Simulation summary

compound & space group & theory & E$_{form}$ [eV atom⁻¹] \\
\hline
La-Pd-Ga compound LaPd$_2$Ga$_3$ & P6/mmm & r²SCAN & -0.80 \\
potassium iron titanium sulfide (KFeTiS$_3$) & Cmcm & r²SCAN & -1.31 \\